Formula; Space group; Case; Method; Remark; Result
N on O's site in amorphous InGaZnO4 of low density (5.24 g/cm³); -; at an O site originally bonded to Ga at 1.81 Å, Ga at 1.85 Å, Zn at 2.01 Å, Fermi level at the conduction band minimum, against ½N2 and ½O2; r2SCAN meta-GGA; "a learned potential made the glass; not checked against measurements, and a related check on crystals missed; one site in one model; may include the glass's own relaxation; includes a lasting rearrangement of the glass"; charged-state formation energy (q = -1) 4.21 eV
gas-phase reaction CH3Br → CH3 + Br; -; -; a collision-limit estimate on ωB97M(2)//PBE0-D3(BJ); not checked against measurements; "log10 of the upper limit to the high-pressure-limit rate constant (s⁻¹) at 200 °C -15.8; log10 of the upper limit to the high-pressure-limit rate constant (s⁻¹) at 300 °C -10.1; log10 of the upper limit to the high-pressure-limit rate constant (s⁻¹) at 400 °C -6.1"
hexagonal pentatitanium trisilicide; P6_3/mcm; one O atom captured by the Ti monovacancy, the lowest of the inequivalent Ti sites, O next to 5 Ti, including the vacancy's formation, O taken from O2 gas, removed Ti referred to the pure element; r2SCAN+rVV10 on rescaled r2SCAN geometries; "not checked against measurements; a site further from the vacancy may bind it more"; "solution energy without ZPE correction -2.27 eV; E_sol incl. r2SCAN ZPE -2.24 eV"
the reaction H2O* + O* → 2 OH* on Si-terminated NiSi2(111); -; -; rev-vdW-DF2; -; "O-H bond length in the transition state (breaking bond) 0.98 Å; H-O separation at the saddle point for the nascent bond 3.61 Å; magnitude of the imaginary frequency at the transition state in the rigid-slab approximation 68 cm-1; total net Bader charge of the adsorbed species in the TS geometry -1.37 e; ZPE(TS) − ZPE(reactant state) -0.01 eV"
the reaction IrH(CO)4* → IrH(CO)3* + CO* on Ir(111); -; -; optB88-vdW//rev-vdW-DF2; "the same calculation in rev-vdW-DF2 missed its lab check; it probably has a faster way to split; no saddle, as the path falls straight to the products; a reactant or product has no intact minimum"; maximum energy along the proposed reaction path, relative to the gas-phase reactant -3.16 eV
cyclo[CCCHCHCH] adsorbed on the Al-terminated (001) surface of θ-CuAl2; -; -; rev-vdW-DF2; the surface itself rearranges; "Bader net charge Q_ads -2.29 e; ΔΦ upon adsorption (1 adsorbate per 1.46 nm²) -0.08 eV; highest harmonic wavenumber of the adsorbate 3115 cm-1"
4H-silicon carbide; P6_3mc; boron–phosphorus defect pair (B_Si–P_Si), most favourable atomic arrangement for each defect charge; DD-r2SCAN; not checked against measurements; "relaxation volume in charge state 0 -8.8 Å3; slope of the defect formation energy versus biaxial strain in the (001) plane (tensile positive) for charge state 0 242 meV/%; strain derivative of the defect formation energy for uniaxial stress along [100] (tensile strain positive), charge state 0, minimum over defect orientations 95 meV/%; strain sensitivity of the defect formation energy under [100] uniaxial tensile stress, signed maximum over orientations (q = 0) 98 meV/%"
amorphous WO3 with 4.1 OH per nm² (a model of tungsten's native oxide), carrying the product of O-H* + Ru(EtCp)2 → O-Ru(EtCp)* + EtCpH; -; H2 adsorbed, supercell area 1.46 nm², p_gas = 10 Pa; transition-state theory on rev-vdW-DF2//r2SCAN+rVV10; "not checked against measurements; one patch of a glass that a learned potential made"; log10 of the fractional coverage of physisorbed or chemisorbed intact molecules in equilibrium with the gas at 250 °C, not counting reactions -7.8
SiH2Cl2 on MnP-type RhSi(011), Si-terminated, in the b < a < c axis setting; -; -; RPBE//rev-vdW-DF2; "the same calculation in rev-vdW-DF2 missed its lab check; some starts fell apart, so it may be short-lived"; "chemisorption or physisorption energy (negative if bound) 0.22 eV; ΔEf (vs. HCl(g), SiH4(g), H2(g)) -1.20 eV"
a-HfO2 (6.7 OH/nm²); -; "reaction O-[C3H9Si]* + Hf(OtBu)4 → O-Hf(OtBu)3* + [C3H9Si]OtBu (Hf(OtBu)4 = tetrakis(tert-butoxo)hafnium) at a full inhibitor layer of (dimethylamino)trimethylsilane (bound by SiMe3(NMe2) + H* → SiC3H9* + C2H7N; 2.5 per nm²), less one molecule per cell,, in-plane cell area 1.19 nm²"; r2SCAN+rVV10; "an unconfirmed saddle; one patch of a glass that a learned potential made"; "transition-state Bader charge of the reacting Si atom 2.98 e; transition-state Bader charge of the reacting Hf atom 2.67 e"
m-zirconium dioxide; -; zirconium monovacancy (V_Zr), spin state with total moment 0 μB for defect charge -2 and 1 μB for defect charge -3, metastable form of the defect at charge -2; DD-r2SCAN; "one charge is never the lowest (negative U); a lower electronic state was found; one vibration describes it poorly; such values missed their lab check"; "SHR in charge state -2, from the geometry of charge state -3 48; effective phonon frequency ħΩ for charge state -2 in the -2/-3 configuration coordinate diagram 50 meV; SHR in charge state -3, from the geometry of charge state -2 130; effective phonon frequency ħΩ for charge state -3 in the -2/-3 configuration coordinate diagram 31 meV"
gallium nitride; -; germanium–hydrogen defect pair (Ge_Ga–H_i), most favourable atomic arrangement for each defect charge; r2SCAN meta-GGA; "the pair may not be bound; not checked against measurements"; "defect relaxation volume in charge state +2 at EF = E_VBM 7.3 Å3; relaxation volume in charge state +2 with the Fermi level at the conduction band minimum 18.8 Å3; slope of defect formation energy vs. (001) biaxial tensile strain, charge state +2, Fermi level at VBM -158 meV/%; rate of change of the formation energy with uniaxial-stress tensile strain along [100], q = +2, Fermi energy at the valence band edge, lowest value over orientations -54 meV/%; formation energy change per unit tensile strain under [100] uniaxial stress, highest value over orientations, q = +2, EF at the valence band maximum -52 meV/%"
aqueous [Sn(C2H3N3)(OH)(H2O)2]⁺; -; "distorted seesaw, singlet, ligand bound by 1 ring N, protonated at ring N; ligand, in any protonation state: 1,2,4-triazole"; ωB97M-V/SMD//B3LYP-D4 with no outer waters; -; "Sn charge in Knizia's intrinsic atomic orbital scheme 1.11 e; intrinsic atomic orbital charge on the 1,2,4-triazole ligand 0.31 e; sum of IAO atomic charges over the OH ligand -0.61 e; mean net charge per inner-sphere water molecule in the intrinsic atomic orbital basis 0.10 e; intrinsic atomic orbital (IAO) charge of the most positive hydrogen 0.430 e"
N at the Cu Σ11 (113) symmetric tilt GB with [1-10] tilt axis (fcc); -; solute coverage of one atom per 0.85 nm²; RPBE; only its sign in r2SCAN was checked against measurements; effect of solute on work of separation, per solute atom, Rice-Wang (positive = cohesion-enhancing, negative = embrittling), ground-state solute site on either fracture surface -0.59 eV
MgO in the rock-salt structure; -; (001) film at 0% biaxial strain, space group Fm-3m, pseudocubic axes a ≤ b; PBEsol on r2SCAN+rVV10 geometries; this method missed its lab check; "electronic dielectric constant along a 3.15; high-frequency relative permittivity ε∞ in the b direction 3.15; ε^∞_cc 3.15"
amorphous gallium-zinc oxide (1:2 Ga:Zn); -; O atom (bonded to 4 Zn at 1.94 to 2.00 Å) (the lower in coupling of 2 such), no defects, quench #2; HSE06 on r2SCAN geometries; "such values missed their lab check; a learned potential made the glass"; ¹⁷O quadrupole coupling constant (C_Q) -2.27 MHz
SiF3I surface species on an MoSi2(112) slab (tetragonal, Si-terminated); -; -; optB88-vdW//rev-vdW-DF2; the same calculation in rev-vdW-DF2 missed its lab check on binding energies; "ΔG_ads (harmonic approximation, 200 °C, 10 Pa) 0.76 eV; ΔG_ads (harmonic approximation, 300 °C, 10 Pa) 1.00 eV; ΔG_ads (harmonic approximation, 400 °C, 10 Pa) 1.24 eV"
zinc oxide; -; lithium–vacancy defect pair (Li_Zn–V_O), charge -1, atom: Li with 3 O at 1.90 to 1.91 Å, part of the defect; r2SCAN ΔSCF; such values missed their lab check, which had only other elements; "Li 1s XPS chemical shift vs. Li on the Zn site (q = -1) 0.50 eV; Li 1s BE shift due to initial-state effects, relative to the Li-on-Zn defect at q = -1 0.62 eV; final-state relaxation contribution to the Li 1s BE shift (reference: Li on the Zn sublattice at charge -1) -0.12 eV"
reaction TiCpCl2* → TiCpCl* + Cl* on Al-terminated Al3Ti(110); -; -; optB88-vdW//rev-vdW-DF2; the same calculation in rev-vdW-DF2 missed its lab check; reaction barrier measured from the adsorbed reactant 0.31 eV
indium phosphide; -; indium-site lithium (Li_In), most favourable atomic arrangement for each defect charge; DD-r2SCAN; -; "lowest diagonal component of the elastic dipole tensor in its principal axes, for charge state -1 and a Fermi level at the valence band edge (positive if it swells the crystal) -5.8 eV; elastic dipole P_mid (intermediate eigenvalue, positive for outward expansion of the crystal), charge -1, EF = VBM -1.0 eV; P_max(q = -1, EF = E_VBM), largest eigenvalue of the elastic dipole tensor (positive = expansion) -1.0 eV"
gaseous TiCp2Cl2; -; -; PBE0-D3(BJ); -; "total dipole moment 4.92 D; energy of the highest occupied molecular orbital -6.71 eV; calculated E_LUMO − E_HOMO 4.30 eV; zero-point vibrational energy 457.0 kJ mol⁻¹; standard-state entropy at 298 K 453 J/(mol K); harmonic vibrational frequency of the most intense IR band 844 cm-1"
a-Al2O3-coated a-In3GaZn2O8; -; "Zn atom (bonded to 3 O at 1.86 to 2.05 Å; 2.5 Å from the defect's centre; 1.9 Å into the amorphous In3GaZn2O8 from the interface) at an O vacancy with added F (charge +1; 2.6 Å into the amorphous In3GaZn2O8 from the interface) in a stack"; r2SCAN ΔSCF on HSE06 geometries; "atoms' shifts narrowly missed their lab check; one small model of the interface"; ΔEB(Zn 2p) referenced to the average line position inside the a-In3GaZn2O8 layer without the defect 0.78 eV
silicon; -; copper on a lattice site (Cu_Si), defect charge +1, total spin 1, approximate point group C3v; HSE06 hybrid DFT; the ground state is unsure; "total copper spin population 0.35 electrons; total silicon spin population 1.65 electrons"
isolated system of one neutral nickel atom and one neutral hafnium atom; -; lowest state found, head-on (180° c.m. scattering), c.m. energies; scalar-relativistic Hartree-Fock; not checked against measurements; "internuclear separation at closest approach for E = 300 eV 0.846 Å; internuclear separation at closest approach for E = 1000 eV 0.641 Å; internuclear separation at closest approach for E = 3000 eV 0.467 Å"
bare W(110); -; "reaction Hf(NEtMe)4 → Hf(NEtMe)3* + NEtMe* (Hf(NEtMe)4 = tetrakis(ethylmethylamido)hafnium) at a full inhibitor layer of ethanol (bound by EtOH → C2H5O* + ½ H2; 6.7 per nm²), less one molecule per cell,, 1.48 nm² cell"; optB88-vdW//r2SCAN+rVV10; "not checked against measurements; a product has no bond to the surface, and might desorb; the reference layer relaxed to a lower form"; reaction energy before product desorption, relative to the separated reactants 1.41 eV
the aqueous cleavage of the Si-Si bond of Si(OH)2-Si on an edge of a ten-atom cage cut from silicon and capped with H, as on a (100) face (a cluster model of silicon) by water; -; 3 further explicit waters, in pure water, direct path with no adduct; B3LYP-D4/C-PCM; this method missed its lab check; ΔG at 25 °C from the lower to the upper of the two points defining the ωB97M-V barrier 82.9 kJ mol⁻¹
Li⁻ production from gas-phase LiBr by electron attachment with Br atom loss; -; -; r2SCAN-D4//ωB97X-D3(BJ); not checked against measurements; thermochemical onset at 0 K 3.73 eV
oxidative reaction between the HO2⁻ ion and the Si–H bond of Si(SiH3)(SnH3)(OH)–H (model cluster for SiGeSn) in aqueous medium; -; 3 extra explicit H2O, [etchant] = 1 M, multistep oxidation pathway; LC-ωPBE-D3(BJ)/SMD//B3LYP-D4; this method missed its lab check; "maximum Gibbs energy rise from the reactants or any minimum to a later transition state at 25 °C 93.9 kJ mol⁻¹; log10 of the reaction rate per bond in 1/s from the Eyring equation at 25 °C with 1 M etchant -3.7"
dissociative electron capture by gaseous ZrCl3I to give ZrCl3 + I⁻; -; -; PBE0-D3(BJ)//ωB97X-D3(BJ); not checked against measurements; thermochemical onset at 0 K 0.44 eV
gaseous Ru(dmae)2⁻; -; doublet, anion of: bis(2-dimethylaminoethoxo)ruthenium; ωB97X-D3(BJ); -; ZPE correction 7.868 eV
trigonal lithium niobate; -; niobium-site tungsten (W_Nb); r2SCAN meta-GGA; -; "dNN(W–O) at q = +1 1.81 Å; W off-site displacement, q = +1 0.03 Å; dNN(W–O) at q = 0 1.82 Å; W off-site displacement, q = 0 0.09 Å"
isolated system of one neutral iodine atom and one neutral platinum atom; -; lowest-energy electronic solution found, classical scattering integral over the repulsive part of the pair potential, I impact on Pt at rest, energy as E_lab; scalar-relativistic r2SCAN; not checked against measurements; "Sn at 165 eV 450 eV Å²; Sn at 495 eV 908 eV Å²; Sn at 1651 eV 1770 eV Å²; Sn at 4952 eV 2980 eV Å²"